Calculated properties

We ran PBEsol on In_3/ZrN(100) (clean surface) (minimum-energy configuration found, non-reacted with the surface) (remark: the same calculation in r2SCAN+rVV10 missed its lab check) and found that its energy gain per atom on clustering of isolated adatoms (positive if clustering is favourable) is 0.34 eV, its single-atom removal energy, referenced to an isolated adatom on the surface is 0.39 eV and its E_bind per atom, free-atom reference (positive = stable) is 2.71 eV.
We ran LAK on r²SCAN geometries on an O atom (bonded to 1 Ga and 2 Zn; to 1 In, 1 Ga and 2 Zn without the defect; 2.90 Å from the defect) at an O vacancy (charge +2; the missing O was bonded to 1 Ga and 2 Zn; nearest metals Zn at 2.2 Å, Ga at 2.5 Å, Zn at 2.8 Å, Ga at 3.1 Å and Ga at 3.5 Å) in InGaZnO₄ (amorphous) (remark: such values missed their lab check; a learned potential made the glass) and found that its ¹⁷O C_Q is 3.89 MHz.
When an O atom (neighbours Ga at 1.85 Å (which has 3 O), Zn at 2.00 Å (4 O), Zn at 2.12 Å (5 O), In at 2.26 Å (6 O); 3.03 Å from the defect) at an O vacancy (charge +1; the missing O was bonded to 2 In, 1 Ga and 1 Zn; nearest metals Ga at 1.9 Å, In at 2.1 Å, Zn at 2.5 Å, In at 2.7 Å and Ga at 3.0 Å) in amorphous InGaZnO_x (In/Ga/Zn molar ratio 1/1/2) is calculated with LAK on r²SCAN geometries (remark: a learned potential made the glass; this form is never the stable one in HSE06), the s-orbital spin population in the atom's PAW sphere is 0.004 electrons and the p-orbital spin population in the atom's PAW sphere is 0.045 electrons.
We ran B2GP-PLYP-D3(BJ)//ωB97X-D3(BJ) on the gas-phase dissociative electron attachment e⁻ + Ge(OH)(OiPr) → Ge(OiPr) + OH⁻ (remark: not checked against measurements) and found that its thermodynamic energy threshold E_thr at 0 K is 2.76 eV.
We ran r2SCAN on wurtzite ZnO alloyed with Mg at 16.7% of the cation sites (no applied stress, one quasirandom Zn₄₀Mg₈O₄₈ supercell, single-domain homogeneous reversal by way of the h-BN-type structure) (remark: the same calculation in r2SCAN+rVV10 missed its lab check; real films switch at far lower fields) and found that its intrinsic switching field from the maximum slope of the energy path, forward is 16.0 MV/cm and its intrinsic coercive field from the maximum slope of the switching path, backward is 16.0 MV/cm.
We ran r²SCAN with spin–orbit coupling on rhombohedral Ni3Se2 [R32] (r2SCAN structure) and found that its areal ballistic conductance for transport normal to the (0001) plane is 0.386 ×10¹⁵ S/m², its areal ballistic conductance for transport normal to the (101̄0) plane is 0.409 ×10¹⁵ S/m², its areal ballistic conductance for transport normal to the (112̄0) plane is 0.407 ×10¹⁵ S/m² and its areal ballistic conductance for transport normal to the (101̄1) plane is 0.414 ×10¹⁵ S/m².
When the H-transfer step from adsorbed CH₂CHCCH₂ to the Ir(111) surface, CH₂CHCCH₂* → CH₂CCHCH* + H* is calculated with harmonic transition-state theory on r²SCAN+rVV10//rev-vdW-DF2 (remark: the same calculation in rev-vdW-DF2 missed its lab check on barriers), the lg(k_fwd/s⁻¹) at 200 °C is 7.8, the lg(k_fwd/s⁻¹) at 300 °C is 8.7, the lg(k_fwd/s⁻¹) at 400 °C is 9.3 and the log10(k_rev/s⁻¹) at 300 °C, per site at unit coverages is 6.7.
When a defect pair of carbon-site oxygen and carbon-site oxygen in zinc-blende silicon carbide (lowest-energy configuration for each charge state) is calculated with HSE06 (remark: the pair may not be bound; not checked against measurements), the minimum eigenvalue of the elastic dipole tensor P(q = +4), electron chemical potential at the VBM (positive for a defect that expands the host) is -3.2 eV, the second-largest principal value of the elastic dipole tensor Pij at q = +4 with the Fermi level at the valence band edge (positive sign for expansion) is -2.1 eV and the largest principal value of the elastic dipole tensor in charge state +4 with the Fermi level at the VBM (positive for lattice expansion) is 2.0 eV.
We ran HSE06-D3(BJ)//r²SCAN+rVV10 on the reaction O-SiH(NMe2)2* + O → O-Si(NMe2)2* + OH (hydrogen abstraction by a radical; following O-H* + SiH(NMe2)3 → O-SiH(NMe2)2* + HNMe2; the grafted Si is bonded to one O of the surface) on α-cristobalite SiO₂(101) surface with a single-silanol density of 4.9 nm⁻² (surface cell area 1.63 nm²) (remark: not checked against measurements) and found that its best-site reaction energy including product desorption, from separated reactants to separated products (best of the sites found) is -0.46 eV.
We ran RPBE//rev-vdW-DF2 on the reaction TiCp(NH)* → Ti(NH)* + (Cp)* on N/Ti-terminated TiN(100) (remark: this method puts whole depositions too far uphill) and found that its reaction energy E_rxn, non-interacting separate adsorbates is 2.28 eV.
When TaPt3 [Pmmn] (r2SCAN structure, axes a < c < b) is calculated with PBEsol + Boltzmann transport with a constant mean free path (remark: the same calculation in r2SCAN missed its lab check; so anisotropic that a polycrystal's value can lie far from the mean), the ordinary low-field Hall coefficient RH for B ∥ a at 295 K (negative for electrons) is 3.10 ×10⁻¹⁰ m³/C, the 295 K ordinary Hall coeff. (low field, B along b, − for electrons, + for holes) is 2.77 ×10⁻¹⁰ m³/C, the ordinary Hall resistivity per unit field ρH/B at 295 K for weak B along c (negative for electron-like conduction) is 1.49 ×10⁻¹⁰ m³/C and the directionally averaged low-field Hall coefficient R0 at T = 295 K is 2.45 ×10⁻¹⁰ m³/C.
We ran r²SCAN-D4/SMD//B3LYP-D4 with 12 explicit outer waters on the aqueous half-reaction [SnCl3(OH)(H2O)2] + 2 e⁻ ⇌ [SnCl3(OH)]²⁻ + 2 H2O (remark: the method's mean absolute error on like measurements is 0.30 V; a species often fell apart among outer waters) and found that its standard reduction potential E° versus the standard hydrogen electrode is -0.10 V.
We ran PBE0-D3(BJ)//ωB97X-D3(BJ) on the gas-phase dissociative ionization e⁻ + HfCl3(dmp) → HfCl3 + dmp⁺ (rearranged) + 2 e⁻ (dmp: 3-dimethylaminopropyl) (remark: not checked against measurements) and found that its thermodynamic energy threshold E_thr at 0 K is 9.06 eV.
When silicon-site oxygen in hexagonal molybdenum disilicide is calculated with r2SCAN (remark: this charge state isn't settled), the nearest-neighbour O–Si distance, charge state -2 is 1.67 angstrom and the off-center displacement of O (charge state -2) is 1.08 angstrom.
When a C atom (bonded to H and 2 N; one of 2 alike) of intact adsorbed 1,2,4-triazole on a-Al₂O₃ with OH coverage of 7.2 nm⁻² (areal coverage of 0.90 per square nanometer) is calculated with r²SCAN+rVV10 (remark: one small patch, and a learned potential made the glass; the surface is metastable, as it has a lower form), the C-H bond distance is 1.08 angstrom, the shortest C-N bond distance is 1.33 angstrom, the maximum bond distance r_max(C–N) is 1.35 angstrom and the vertical distance above the highest heavy atom of the adsorbate-free surface is 0.8 angstrom.
When the gas-phase dissociative ionization e⁻ + 4-CF3C6H4NH2 → C7H5F3N⁺ (SMILES [NH]c1ccc(C(F)(F)F)cc1) + H + 2 e⁻ (parent molecule: 4-(trifluoromethyl)aniline) is calculated with PBE0-D3(BJ)//ωB97X-D3(BJ), the thermodynamic energy threshold E_thr at 0 K is 12.40 eV.
We ran ωB97M-V/SMD//B3LYP-D4 on the transition state in the aqueous oxidation of the Ge-H bond of GeH(SiH3)2-H (a cluster model of SiGe) by H2O2 (3 further explicit waters, etchant at 1 mol/L, one-step oxidation; at this point: Ge-O forms, H-O forms, Ge-H breaks, O-O breaks and 4 H transfers) (remark: probably too high, as this functional overestimates saddles with a long O-O bond) and found that its Wiberg bond order between the central Ge and the leaving H is 0.59, its q_IAO(central Ge) is 0.11 e, its partial charge on the leaving hydrogen from intrinsic atomic orbital analysis is 0.06 e and its WBI(Ge–O, forming) is 0.13.
We ran ωB97M-V/SMD//B3LYP-D4 on GeH₂(GeH₃)-H(aq) (prior to attack on the bond marked by the dash) and found that its Wiberg bond order between the central Ge and the leaving H is 0.97, its q_IAO(central Ge) is 0.27 e, its partial charge on the leaving hydrogen from intrinsic atomic orbital analysis is -0.09 e, its HOMO eigenvalue is -9.832 eV and its orbital energy of the possibly diffuse LUMO is 1.434 eV.
When the aqueous cleavage of the Si-O bond of Si(OSiH3)2(OH)-OSiH3 (a cluster model of SiO2) by water (helped by NH4⁺) (3 further explicit waters, etchant at 1 mol/L, associative path) is calculated with ωB97M-V/SMD//B3LYP-D4 (remark: this method missed its lab check), the ΔG‡(25 °C, largest rise from reactants or any earlier minimum) is 87.9 kJ/mol, the log₁₀(k_TST/s⁻¹) per bond (25 °C, [etchant] = 1 M) is -2.6 and the Eyring log(k2/M⁻¹ s⁻¹) per bond at 25 °C and infinite dilution is -2.6.
We ran CCSD(T)//ωB97X-D3(BJ) on the gas-phase dissociative ionization e⁻ + GeMe2Br2 → GeMeBr2⁺ + CH3 + 2 e⁻ (remark: not checked against measurements) and found that its thermodynamic energy threshold E_thr at 0 K is 10.82 eV.
When BaRh3Pb6 [Cmcm] (r2SCAN structure, axes c < a < b) is calculated with r²SCAN with spin–orbit coupling + Boltzmann transport with a constant mean free path (remark: the same calculation in r2SCAN missed its lab check; the mean Hall coefficient's sign depends on the scattering that is assumed; so anisotropic that a polycrystal's value can lie far from the mean), the 295 K Hall concentration (unsigned, from the mean Hall coefficient) is 1.20 ×10²² cm⁻³ and the Hall mobility μH at 295 K per nanometer of mean free path is 1.76 cm²/Vs.
We ran HSE06 on gallium-site nickel in beta-gallium(III) oxide (charge -1, spin 1, on the Ga site with 6 O at a mean 2.00 Å, about Cs symmetry, nucleus: Ga with 4 O at 1.80 to 1.88 Å, 3.35 Å from the atom with the most spin, mean of 2 alike) and found that its CQ(⁶⁹Ga) is 19.2 MHz, its EFG asymmetry parameter η is 0.38, its net spin within the atom's Voronoi cell is 0.003 electrons, its s-orbital spin population in the atom's PAW sphere is 0.001 electrons, its p-orbital spin population in the atom's PAW sphere is 0.001 electrons and its d contribution to the site's PAW-sphere spin magnetisation is 0.001 electrons.
When an O atom (bonded to 2 Ga and 1 Zn at 1.84 to 1.97 Å) (the lower in coupling of 2 such) in amorphous InGaZnO_x (In/Ga/Zn molar ratio 1/3/2) (pristine, quenched model 3) is calculated with r²SCAN with semicore states (remark: such values missed their lab check; a learned potential made the glass), the ¹⁷O C_Q is 4.35 MHz.
We ran HSE06+D3(BJ) on an O dangling bond (backed by two Al) with added H near the interface of amorphous Al2O3 on monolayer MoS2 (2.1 Å into the amorphous Al2O3 from interface 2) (remark: one site in one model; shallow levels aren't counted; a lower structure may be missing) and found that its charge state stable throughout the bandgap of single-layer MoS₂ is 0.00 e.